Crystal, System, Functional, Remark, Result
(0001) LaF3, "ligand transfer F* + SiI4 → I* + SiFI3, which hands I to a top La atom (originally bonded to 9 F), in-plane supercell area: 1.33 nm2", transition-state theory on r2SCAN+rVV10, this method missed its lab check on barriers; other bonds change too, "common logarithm of the reaction frequency per free site in s⁻¹ at 150 °C, gas supplied at 1 Torr 2.1; common logarithm of the reaction frequency per free site in s⁻¹ at 250 °C, gas supplied at 1 Torr 1.8; common logarithm of the reaction frequency per free site in s⁻¹ at 350 °C, gas supplied at 1 Torr 1.5; log10 of the rate constant (s⁻¹) from the adsorbed state at 150 °C 6.3; log10 of the rate constant (s⁻¹) from the adsorbed state at 250 °C 7.5; log10 of the rate constant (s⁻¹) from the adsorbed state at 350 °C 8.3"
otherwise H-covered Si(110), "reaction GeH4(g) → GeH3* + H* (dissociative adsorption) at two top atoms that face each other across a trough (bare Si and bare Si), 1.25 nm² cell", transition-state theory on rev-vdW-DF2//r2SCAN+rVV10, r2SCAN+rVV10 missed its lab check on barriers; a barrierless path may exist; the saddle may be that of another motion, "log10 of the number of barrier crossings per second per free site from the gas at 1 Torr, 400 °C 4.2; log10 of the number of barrier crossings per second per free site from the gas at 1 Torr, 600 °C 3.9; log10 of the number of barrier crossings per second per free site from the gas at 1 Torr, 800 °C 3.7; log10 of the number of barrier crossings per second per free site from the gas at 1 Torr, 1000 °C 3.6"
a-SiO2 (4.1 OH/nm²), "reaction (O)2Zr(C5H5)(NMe2)* + H2O → (O)2Zr(C5H5)(OH)* + HNMe2 (co-reactant's ligand exchange; following O-H* + ZrCp(NMe2)3 → O-Zr(C5H5)(NMe2)2* + HNMe2 and then O-H* + O-Zr(C5H5)(NMe2)2* → (O)2Zr(C5H5)(NMe2)* + HNMe2; the grafted Zr is bonded to two O of the surface), computational cell spanning 1.45 nm^2", transition-state theory on HSE06-D3(BJ)//r2SCAN+rVV10 with a ωB97M-V cluster correction, r2SCAN+rVV10 missed its lab check on barriers; a higher saddle may lie on the way; one patch of a glass that a learned potential made; the reference surface relaxed to a lower form, log10 of the number of barrier crossings per second per free site from the gas at 1 Torr and 100 °C 2.4; log10 of the number of barrier crossings per second per free site from the gas at 1 Torr and 200 °C 2.3; log10 of the number of barrier crossings per second per free site from the gas at 1 Torr and 300 °C 2.2; log10 of the number of barrier crossings per second per free site from the gas at 1 Torr and 400 °C 2.2; log10 of the rate constant (s⁻¹) for reaction from the adsorbed state at 100 °C 3.7; log10 of the rate constant (s⁻¹) for reaction from the adsorbed state at 200 °C 5.2
H-terminated Ge(100)-(2×1) (one H per dimer atom), "etch step (*Ge)2Ge(OH)2 + H2O(g) → (*Ge)Ge(OH)3 + *GeH (H2O breaking the Ge-Ge back bond; once the site has reacted with 1 H2O), lateral cell size: 1.28 nm²", transition-state theory on r2SCAN+rVV10, this method missed its lab check on barriers, decadic logarithm of the barrier-crossing frequency per vacant site in s⁻¹ from the gas at 1 Torr and 25 °C -13.9; decadic logarithm of the barrier-crossing frequency per vacant site in s⁻¹ from the gas at 1 Torr and 250 °C -6.8; decadic logarithm of the barrier-crossing frequency per vacant site in s⁻¹ from the gas at 1 Torr and 600 °C -2.8; log10 of the rate constant in s⁻¹ for reaction from the adsorbed state at 25 °C -11.0; log10 of the rate constant in s⁻¹ for reaction from the adsorbed state at 250 °C -0.6; log10 of the rate constant in s⁻¹ for reaction from the adsorbed state at 600 °C 4.9
"NH2/NH-terminated β-Si3N4(0001) (6.0 and 6.0 nm⁻², respectively)", "reaction N-SiH2(NMe2)* + NH3 → N-SiH2(NH2)* + HNMe2 (co-reactant's ligand exchange; following N-H* + SiH2(NMe2)2 → N-SiH2(NMe2)* + HNMe2; the grafted Si is bonded to one NH of the surface), computational cell spanning 1.50 nm^2", transition-state theory on HSE06-D3(BJ)//r2SCAN+rVV10 with a CCSD(T) cluster correction, r2SCAN+rVV10 missed its lab check on barriers, log10 of the number of barrier crossings per second per free site from the gas at 1 Torr and 100 °C -15.1; log10 of the number of barrier crossings per second per free site from the gas at 1 Torr and 200 °C -11.4; log10 of the number of barrier crossings per second per free site from the gas at 1 Torr and 300 °C -9.0; log10 of the number of barrier crossings per second per free site from the gas at 1 Torr and 400 °C -7.3; log10 of the rate constant (s⁻¹) for reaction from the adsorbed state at 100 °C -10.3; log10 of the rate constant (s⁻¹) for reaction from the adsorbed state at 200 °C -6.1
"amorphous Si2N2O with 1.7 × 10¹⁴ NH2/cm², 3.4 × 10¹⁴ OH/cm² and 3.4 × 10¹⁴ NH/cm²", "etch step (*N)(*O)2Si(NH2) + HF(g) → (*N)(*O)2SiF + NH3(g) (HF replacing NH2, with a neighbouring group of the surface as the proton's relay), Si site with initial bond lengths Si-O 1.63, 1.64 Å and Si-N 1.71, 1.72 Å, breaking the 1.71 Å bond, 1.18 nm² cell", transition-state theory on HSE06-D3(BJ)//r2SCAN+rVV10, "r2SCAN+rVV10 missed its lab check on barriers; its edge-sharing tetrahedra may be unusually reactive; one patch of a glass that a learned potential made; one site of one small amorphous model; the surface is metastable, as it has a lower form", decadic logarithm of the barrier-crossing frequency per vacant site in s⁻¹ from the gas at 1 Torr and 250 °C 1.1; decadic logarithm of the barrier-crossing frequency per vacant site in s⁻¹ from the gas at 1 Torr and 600 °C 0.9; log10 of the rate constant in s⁻¹ for reaction from the adsorbed state at 25 °C -2.6; log10 of the rate constant in s⁻¹ for reaction from the adsorbed state at 250 °C 3.4; log10 of the rate constant in s⁻¹ for reaction from the adsorbed state at 600 °C 6.6
otherwise uncovered (10-10) surface of InN, "reaction H2O(g) + H* → OH* + H2(g) (exchange with a surface group; the molecule's H atom bonds to the surface group's H atom, and the rest of the molecule stays on the surface) at a surface In atom, 1.61 nm² simulation cell", transition-state theory on RPBE//r2SCAN+rVV10, not checked against measurements, "log10 of the number of barrier crossings per second per free site from the gas at 1 Torr, 400 °C -0.1; log10 of the number of barrier crossings per second per free site from the gas at 1 Torr, 550 °C 0.6; log10 of the number of barrier crossings per second per free site from the gas at 1 Torr, 700 °C 1.0; log10 of the rate constant in s⁻¹ from the adsorbed state at 400 °C 7.5; log10 of the rate constant in s⁻¹ from the adsorbed state at 550 °C 8.5; log10 of the rate constant in s⁻¹ from the adsorbed state at 700 °C 9.3"
hydrogen-terminated 4H-SiC(11-20) surface, "reaction AlCH3(g) + H* → AlH(CH3)* (insertion in a surface bond) at a surface Si atom, computational cell spanning 1.07 nm^2", transition-state theory on HSE06-D3(BJ)//r2SCAN+rVV10 with a ωB97M-V cluster correction, not checked against measurements, log10 of the number of barrier crossings per second per free site from the gas at 1 Torr and 1100 °C -0.2; log10 of the number of barrier crossings per second per free site from the gas at 1 Torr and 1350 °C 0.3; log10 of the number of barrier crossings per second per free site from the gas at 1 Torr and 1600 °C 0.8; log10 of the rate constant (s⁻¹) for reaction from the adsorbed state at 1100 °C 7.0; log10 of the rate constant (s⁻¹) for reaction from the adsorbed state at 1350 °C 7.7; log10 of the rate constant (s⁻¹) for reaction from the adsorbed state at 1600 °C 8.3
hydroxylated monoclinic HfO2 (-111) with terminal and bridging OH densities of 2.3 and 2.3 nm⁻² respectively, "reaction O-AlMe2* + H2O → O-AlMe(OH)* + CH4 (co-reactant's ligand exchange; following O-H* + AlMe3 → O-AlMe2* + CH4; the grafted Al is bonded to one O and one OH of the surface), computational cell spanning 1.31 nm^2", transition-state theory on RPBE//r2SCAN+rVV10, r2SCAN+rVV10 missed its lab check on barriers; a higher saddle may lie on the way; the barrier may be largely the molecule's release from another site, log10 of the number of barrier crossings per second per free site from the gas at 1 Torr and 300 °C 0.8; log10 of the number of barrier crossings per second per free site from the gas at 1 Torr and 400 °C 1.0; log10 of the rate constant (s⁻¹) for reaction from the adsorbed state at 100 °C 2.8; log10 of the rate constant (s⁻¹) for reaction from the adsorbed state at 200 °C 5.0; log10 of the rate constant (s⁻¹) for reaction from the adsorbed state at 300 °C 6.5; log10 of the rate constant (s⁻¹) for reaction from the adsorbed state at 400 °C 7.5
a-Al2O3 with 7.2 F/nm², "ligand transfer F* + HI → I* + HF, which hands I to a top Al atom (originally bonded to 2 O and 2 F), in-plane supercell area: 1.11 nm2", transition-state theory on RPBE//r2SCAN+rVV10, "r2SCAN+rVV10 missed its lab check on barriers; a lower path may exist; one patch of a glass that a learned potential made; the barrier may be largely the molecule's release from another site; the surface is metastable, as it has a lower form", "common logarithm of the reaction frequency per free site in s⁻¹ at 150 °C, gas supplied at 1 Torr -4.5; common logarithm of the reaction frequency per free site in s⁻¹ at 250 °C, gas supplied at 1 Torr -3.2; common logarithm of the reaction frequency per free site in s⁻¹ at 350 °C, gas supplied at 1 Torr -2.3"
bare InP(110) surface, "reaction MeOH → OMe* + H* (dissociative adsorption), 1.47 nm² simulation cell", transition-state theory on rev-vdW-DF2//r2SCAN+rVV10, r2SCAN+rVV10 missed its lab check on barriers, "log10 of the number of barrier crossings per second per free site from the gas at 1 Torr, 100 °C -4.0; log10 of the number of barrier crossings per second per free site from the gas at 1 Torr, 200 °C -2.8; log10 of the number of barrier crossings per second per free site from the gas at 1 Torr, 300 °C -2.0; log10 of the number of barrier crossings per second per free site from the gas at 1 Torr, 400 °C -1.3; log10 of the rate constant in s⁻¹ from the adsorbed state at 100 °C -4.0; log10 of the rate constant in s⁻¹ from the adsorbed state at 200 °C -0.5"
otherwise H-passivated C(111) diamond surface, "reaction H(g) + SiH2Cl* → SiH2* + HCl(g) (abstraction by a radical) at a surface C atom, neighbouring C capped by H, 0.88 nm² simulation cell", transition-state theory on ωB97M-V//r2SCAN+rVV10, r2SCAN+rVV10 missed its lab check on barriers, "log10 of the number of barrier crossings per second per free site from the gas at 1 Torr, 700 °C 1.8; log10 of the number of barrier crossings per second per free site from the gas at 1 Torr, 900 °C 2.5; log10 of the number of barrier crossings per second per free site from the gas at 1 Torr, 1100 °C 3.0"
clean GaSb(110), "reaction H2Se(g) → SeH* + H* (dissociative adsorption; SeH goes to the Ga atom and H to the Sb atom) at two bonded surface atoms (bare Ga and bare Sb), 1.58 nm² cell", transition-state theory on HSE06-D3(BJ)//r2SCAN+rVV10, r2SCAN+rVV10 missed its lab check on barriers, "log10 of the number of barrier crossings per second per free site from the gas at 1 Torr, 400 °C 2.6; log10 of the number of barrier crossings per second per free site from the gas at 1 Torr, 550 °C 2.6; log10 of the number of barrier crossings per second per free site from the gas at 1 Torr, 700 °C 2.6; log10 of the rate constant in s⁻¹ from the adsorbed state at 400 °C 6.4; log10 of the rate constant in s⁻¹ from the adsorbed state at 550 °C 7.6; log10 of the rate constant in s⁻¹ from the adsorbed state at 700 °C 8.5"
hydroxylated bixbyite In2O3(111) surface with a bridging OH density of 3.4 nm⁻², "reaction O-InCl2* + H2O → O-InCl(OH)* + HCl (co-reactant's ligand exchange; following O-H* + InCl3 → O-InCl2* + HCl; the grafted In is bonded to one O and one OH of the surface), 1.78 nm² simulation cell", transition-state theory on r2SCAN+rVV10, this method missed its lab check on barriers; a higher saddle may lie on the way; the products lie above the transition state; the saddle may be that of another motion, "log10 of the number of barrier crossings per second per free site from the gas at 1 Torr, 300 °C -1.5; log10 of the number of barrier crossings per second per free site from the gas at 1 Torr, 400 °C -0.7; log10 of the rate constant in s⁻¹ from the adsorbed state at 100 °C -8.4; log10 of the rate constant in s⁻¹ from the adsorbed state at 200 °C -3.5; log10 of the rate constant in s⁻¹ from the adsorbed state at 300 °C -0.3; log10 of the rate constant in s⁻¹ from the adsorbed state at 400 °C 1.9"
(100)-oriented Si0.5Ge0.5 with a 2×1 surface whose dimer atoms each carry one F, "etch step F2(g) → F (on a further Ge and a further Si) + F (on the site's neighbour Si), with the surface's Ge-Si parted (the first reaction of F2 near the Ge-Si dimer bond of (*Ge)(*Si)(*SiF)GeF), at a site with one Ge that starts bonded to F at 1.75, Si at 2.40, Si at 2.47 and Ge at 2.44 Å, 1.22 nm² cell", transition-state theory on RPBE//r2SCAN+rVV10, r2SCAN+rVV10 missed its lab check on barriers; another bond may react more easily; one random arrangement of the alloy; the saddle may be that of another motion, decadic logarithm of the barrier-crossing frequency per vacant site in s⁻¹ from the gas at 1 Torr and 25 °C 0.7; decadic logarithm of the barrier-crossing frequency per vacant site in s⁻¹ from the gas at 1 Torr and 250 °C 2.0; decadic logarithm of the barrier-crossing frequency per vacant site in s⁻¹ from the gas at 1 Torr and 600 °C 2.8
bare amorphous InGaZnO4, "etch step NF3(g) → F (on 2 Zn) + NF2 (on 1 O) (NF3 breaking its N-F bond), 1.16 nm² cell", transition-state theory on HSE06-D3(BJ)//r2SCAN+rVV10, not checked against measurements; one patch of a glass that a learned potential made, decadic logarithm of the barrier-crossing frequency per vacant site in s⁻¹ from the gas at 1 Torr and 25 °C -2.7; decadic logarithm of the barrier-crossing frequency per vacant site in s⁻¹ from the gas at 1 Torr and 250 °C -0.7; decadic logarithm of the barrier-crossing frequency per vacant site in s⁻¹ from the gas at 1 Torr and 600 °C 0.5; log10 of the rate constant in s⁻¹ for reaction from the adsorbed state at 25 °C 2.9; log10 of the rate constant in s⁻¹ for reaction from the adsorbed state at 250 °C 7.0; log10 of the rate constant in s⁻¹ for reaction from the adsorbed state at 600 °C 9.2
H-covered (0001) surface of GaN, "reaction AlCH3(g) + H* → AlH(CH3)* (insertion in a surface bond) at a surface Ga atom, θ(H) = 3/4, in-plane cell area 1.05 nm²", transition-state theory on RPBE//r2SCAN+rVV10, not checked against measurements; a higher saddle may lie on the way; a lower path may exist, "log10 of the number of barrier crossings per second per free site from the gas at 1 Torr, 900 °C -2.2; log10 of the number of barrier crossings per second per free site from the gas at 1 Torr, 1100 °C -1.5; log10 of the rate constant in s⁻¹ from the adsorbed state at 700 °C -2.5; log10 of the rate constant in s⁻¹ from the adsorbed state at 900 °C 0.2; log10 of the rate constant in s⁻¹ from the adsorbed state at 1100 °C 2.1"
bare InAs(110) surface, "etch step CF3I(g) → CF3 (on 1 In) + I (on 1 As) (CF3I breaking its C-I bond), in-plane supercell area: 1.57 nm2", transition-state theory on HSE06-D3(BJ)//r2SCAN+rVV10, not checked against measurements, "common logarithm of the reaction frequency per free site in s⁻¹ at 250 °C, gas supplied at 1 Torr -2.1; common logarithm of the reaction frequency per free site in s⁻¹ at 600 °C, gas supplied at 1 Torr -0.4; log10 of the rate constant (s⁻¹) from the adsorbed state at 25 °C -4.9; log10 of the rate constant (s⁻¹) from the adsorbed state at 250 °C 2.6; log10 of the rate constant (s⁻¹) from the adsorbed state at 600 °C 6.6"
β-ZrF4(100), "ligand transfer F* + HBr → Br* + HF, which hands Br to a top Zr atom (originally bonded to 6 F), 1.54 nm² cell", transition-state theory on RPBE//r2SCAN+rVV10, r2SCAN+rVV10 missed its lab check on barriers; a barrierless path may exist, "common logarithm of the reaction frequency per free site in s⁻¹ at 150 °C, gas supplied at 1 Torr -4.8; common logarithm of the reaction frequency per free site in s⁻¹ at 250 °C, gas supplied at 1 Torr -3.5; common logarithm of the reaction frequency per free site in s⁻¹ at 350 °C, gas supplied at 1 Torr -2.6"